At the ωB97M-V/SMD//B3LYP-D4 level, the aqueous cleavage of the Si-O bond of Si(OPO(OH)2)(OSiH3)2-OSiH3 (a cluster model of SiO2) by HF with H3O⁺ (3 extra explicit H2O, [preassociated etchant] = 1 M, associative mechanism) (remark: this method missed its lab check) shows an electronic energy of the reactant complex relative to the separated reactants of -58.4 kJ/mol, an electronic energy of the first transition state relative to the separated reactants (Si-F forms and H transfer) of -33.1 kJ/mol, an electronic energy of the first intermediate relative to the separated reactants (adduct) of -59.9 kJ/mol, an electronic energy of the second transition state relative to the separated reactants (H transfer) of -48.7 kJ/mol, an electronic energy of the second intermediate relative to the separated reactants (adduct) of -56.0 kJ/mol and an electronic energy of the third transition state relative to the separated reactants (Si-O breaks) of -52.8 kJ/mol.
According to DFT (r2SCAN), an O atom (bonded to 1 In and 2 Ga; 2.93 Å from the defect) at an O vacancy (charge +2; the missing O was bonded to 3 In; nearest metals In at 2.3 Å, In at 2.4 Å, In at 3.0 Å, Ga at 3.5 Å and In at 3.6 Å) in low-density a-InGaZnO4 (ρ = 5.53 g/cm³) (remark: such values missed their lab check; a learned potential made the glass; includes a lasting rearrangement of the glass) has a quadrupole coupling C_Q of ¹⁷O of 4.68 MHz and a field-gradient asymmetry η of 0.31.
According to DFT (LDA), wurtzite-structure Ga0.75Sc0.25N with 50% of its cation sites occupied by Al (zero stress, single Al24Sc12Ga12N48 SQS, homogeneous polarization switching via the nonpolar h-BN-like phase) has a spontaneous polarization (half the charge switched along c) of 119.8 μC/cm².
According to HSE06 (relaxed in HSE06), Cl on O's site in amorphous In-Ga oxide (In:Ga = 1:2) (at an O site originally bonded to Ga at 1.84 Å, Ga at 1.88 Å, In at 2.17 Å, Fermi level at the conduction band minimum, against ½Cl2 and ½O2) (remark: a learned potential made the glass; not checked against measurements; one site in one model; includes a lasting rearrangement of the glass) has a formation energy (charge -1) of 3.46 eV.
According to r2SCAN-D4//ωB97X-D3(BJ), gaseous AlCl2(SMe) (name: dichloro(methanethiolato)aluminium) (remark: not checked against measurements) has a vertical ionization energy of 9.59 eV, an adiabatic ionization energy of 9.20 eV, an adiabatic electron affinity of 1.18 eV and an anion vertical detachment energy of 2.29 eV.
According to r2SCAN+rVV10, a surface Ru atom (bonded to H and 9 Ru; 1.2 Å below the adsorbate-free surface's top heavy atom) beside reacted AlH3(NMe3) (split into C3H11AlN (on O and Ru) and H (on Ru)) on Ru(0001)-(2×2) with 0.25 ML of O in hcp sites (surface concentration Γ = 0.99 nm⁻²) (remark: other products may be lower) has a bond length Ru-H of 1.87 Å, a shortest bond length Ru-Ru of 2.56 Å and a longest bond length Ru-Ru of 2.72 Å.
According to PBE0-D3(BJ)//ωB97X-D3(BJ), the gas-phase ion-pair formation e⁻ + SiMe3(Me-amd) → SiMe2(Me-amd)⁺ + CH3⁻ + e⁻ (Me-amd: N,N'-dimethylacetamidinato) (remark: not checked against measurements) has a thermochemical threshold energy at 0 K of 7.53 eV.
At the r2SCAN-D4//ωB97X-D3(BJ) level, the electron-induced heterolytic cleavage RhBr(CO)3 → Rh(CO)3⁺ + Br⁻ in the gas phase (remark: not checked against measurements) shows a thermochemical threshold energy at 0 K of 7.61 eV.
At the HSE06 (partly with r2SCAN force constants) + T-matrix and Boltzmann transport level, Li(i) in indium arsenide (InAs) ([defect] = 1×10²⁰ cm⁻³, q = +1, ignoring scattering from mobile carriers) (remark: the same calculation in r2SCAN missed its lab check on dopants that give free carriers; the defect's scattering is probably a little low) shows a lattice thermal conductivity at 300 K (with only the defect's force-constant change, as if it had no mass) of 22.7 W/(m K).
According to RPBE//rev-vdW-DF2, the reaction Mo(CH3C(CH2)(CH3)N)((CH3)3CN)Cl2* → Mo((CH3)3CN)Cl2* + CH3C(CH2)(CH3)N* on Mo(110) (remark: this method puts whole depositions too far uphill; a bond is so stretched that an adsorbate may be little more than its pieces) has a reaction energy (each species adsorbed separately) of -0.44 eV.
At the optB88-vdW//rev-vdW-DF2 level, surface-bound CH3CH2CH on aluminum-terminated Al3Ti(110) (remark: the same calculation in rev-vdW-DF2 missed its lab check) shows a formation energy (against CH4(g) and H2(g)) of 2.03 eV.
According to r2SCAN+rVV10, one HCl molecule in SiO2 in a low-density amorphous state (at the bottleneck of one simulation cell, within a ring of 9 Si and 9 O, centered 2.44 Å from the nearest atom of the unperturbed glass, shortest contact H···O 1.67 Å) (remark: the glass is a bond-switching model; the top is approximate, as no saddle converged) has a length of the hop over the barrier of 4.1 Å, a largest net move of an atom of the glass in the hop over the barrier of 0.1 Å, a barrier of that single hop from its shallower side (at coarser settings) of 0.27 eV and a barrier of that single hop from its deeper side (at coarser settings) of 0.34 eV.
According to RPBE, a single Cu adatom on Ta(110) with 0.25 ML Au substituted into the top layer (remark: the same calculation in r2SCAN+rVV10 missed its lab check on metal adatoms; the added element's arrangement is assumed) has an adsorption energy from the free atom (negative if bound) of -3.016 eV.
At the r2SCAN+rVV10 level, the reaction Ru(EtCp)2 → C14H17Ru* + H* (by C-H scission; Ru(EtCp)2 = bis(ethylcyclopentadienyl)ruthenium) at a full inhibitor layer of ethanol (bound by EtOH → C2H5O* + ½ H2; 5.4 per nm²), less one molecule per cell, on clean (0001) surface of cobalt (simulation cell cross-section 1.47 nm²) (remark: not checked against measurements; the reference layer relaxed to a lower form) shows a reaction energy (from the separated reactants to the adsorbed products) of -0.07 eV.
At the transition-state theory on optB88-vdW//r2SCAN+rVV10 level, the reaction HfCp(OMe)3 → Hf(C5H5)(OMe)2* + OMe* (with one of the surface's OH pulled off it and onto the Hf, so that the unit has no bond to the surface; HfCp(OMe)3 = (cyclopentadienyl)trimethoxohafnium) on Cu2O(100) with 5.6×10¹⁴ cm⁻² bridging OH (copper native oxide model) (surface cell area 1.43 nm², p = 10 Pa) (remark: r2SCAN+rVV10 missed its lab check on sticking probabilities; with estimated vibrations) shows a log10 of the rate constant of the reaction from the adsorbed state in s⁻¹ (250 °C) of 8.8.
According to ωB97M-V//r2SCAN+rVV10, H2 adsorbed on amorphous Al2O3 (7.2 OH/nm²) after the reaction O-H* + Ru(PhEt)(Et-chd) → O-Ru(PhEt)(Et-chd·H)* (simulation cell cross-section 1.11 nm²) (remark: not checked against measurements; one patch of a glass that a learned potential made; the slab has a lower form) has a molecular adsorption energy (negative if bound) of -0.13 eV.